First-principles data

r2SCAN predicts that LaTm3S6 (space group P2_1/m, #11) has a field gradient Vzz (La) of -3.81 ×10²¹ V/m², a field gradient's asymmetry (La) of 0.32, a quadrupole coupling size (La) of 19.0 MHz and a highest NQR line (La) of 4.03 MHz.
r2SCAN predicts that NdAg2Si2 (space group I4/mmm, #139) (remark: metallic, and in good metals electrons carry most of the heat) has an electronic thermal conductivity by Wiedemann Franz at 300 K of 57 W/(m K), a bulk over shear modulus of 1.67, a longitudinal sound speed of 5.05 km/s, a transverse sound speed of 2.91 km/s, a mean sound speed of 3.23 km/s, a Debye temperature of 360 K and a minimum lattice thermal conductivity of 0.85 W/(m K).